vdW-DF-C09 gives a (110)-oriented RbKMnF6 surface (space group F-43m) (8.8 Å film) a maximum local spin moment of 2.598 μB.
r2SCAN+rVV10 gives the (11-20) surface of KLiMnCl6 (space group P312) (12.5 Å film) a maximum local spin moment of 2.999 μB.
DFT (LDA) predicts that the (110) surface of TiVCoAl (space group F-43m) (6.3 Å film) has a maximum local spin moment of 1.708 μB.
DFT-r2SCAN gives substitutional Re on the Mn site in quadruple perovskite CaCu3Mn4O12 (space group Im-3) (1 in 8) (remark: doubtful) a maximum local spin moment of 2.854 μB.